Computed values

r2SCAN meta-GGA predicts that an As–Al defect pair (As_Ge–Al_Ge) in Ge (at the measured lattice, charge 0) has a Ge Bader charge averaged over 3 atoms of the type with the lower signed value among 2 types 3.1 Å from the defect center of -0.49 e, a q_Bader(Ge) at 3.1 Å from the defect centre (mean of 3 atoms, higher-valued of 2 distinct sets there) of 0.12 e, an average Bader charge of 2 Ge atoms 4.2 Å from the defect center of 0.00 e and an average Bader charge of 6 Ge atoms 5.1 Å from the defect center of 0.00 e.
r2SCAN meta-GGA predicts that S replacing O (S_O) in alpha-quartz GeO2 (charge 0, atom: Ge with 3 O at 1.75 to 1.76 Å and 1 S at 2.17 Å, 2.2 Å from the defect) has a ground-state Bader charge of Ge of 2.26 e and a Ge Bader charge variation ΔQ with respect to the perfect lattice of -0.26 e.
r2SCAN on r2SCAN+rVV10 geometries gives a surface Ge atom (bonded to 2 H and 2 Ge; 0.1 Å above the adsorbate-free surface's top heavy atom) beside reacted H2O2 (split into 2 × OH (on Si)) on dimerized (100) surface of Si0.5Ge0.5 with (2×1) periodicity and one hydrogen atom adsorbed on each dimer atom (coverage 0.82 per nm²) (remark: one random arrangement of the alloy; other products may be lower) a Bader charge on Ge in the ground state of 0.57 e and a q_Bader(Ge) with the core hole (hole charge included) of 0.39 e.